Simulation summary

Sn2S3Se (P3m1), at 1 GPa; PBE; calculated band gap Eg 0.56 eV
ordered W0.375Mo0.625N (P-6m2); LDA (remark: doubtful: it includes the strain energy of another functional's geometry); formation energy per atom -0.96 eV per atom
La4Mn3RuSi4 (Pmm2); MACE-MPA-0 (machine-learned potential); atomic volume 21.2 Å3/atom
SnZnS2 (P-6m2); PET-MAD-S 1.6 (machine-learned potential) (remark: doubtful: it includes the strain energy of another functional's geometry); formation energy per atom -0.57 eV per atom